DFT results

Compound & Case & Functional & Remark & d_min(N_molecule–Zr_surface) [angstrom] & d_min(H_molecule–O_surface) [angstrom] & net molecular charge in the adsorbed state (Bader partitioning) [e] \\
\hline
hydroxylated monoclinic ZrO2(-111), with 4.5 bridging OH per nm² & aniline adsorbed, 1.33 nm² cell & r2SCAN+rVV10 & includes a rearrangement of the surface & 2.45 & 1.93 & 0.06 \\